Simulation summary

## amorphous InGaZnO4 of low density (5.24 g/cm³), O atom (bonded to 2 In, 1 Ga and 1 Zn; to 1 In, 1 Ga and 1 Zn without the defect; 3.39 Å from the defect) at interstitial H (charge -1; as a hydroxyl; nearest metals Zn at 2.4 Å, Zn at 2.4 Å, Ga at 2.6 Å, In at 2.9 Å and In at 3.5 Å)
r2SCAN results
remark: not checked against measurements; a learned potential made the glass; it may ionize in a larger cell; metals trap two of the electrons, and in HSE06 such forms are almost never as stable as charge +1; without the cell's charged background, about 0.2 eV higher per unit of positive charge; with the core hole its sign may differ
O 1s XPS binding energy shift (initial-state approximation) referenced to the mean of all O sites in the defect-free film: 0.07 eV
O 1s binding energy shift in the initial-state approximation, relative to the same atom without the defect: 0.20 eV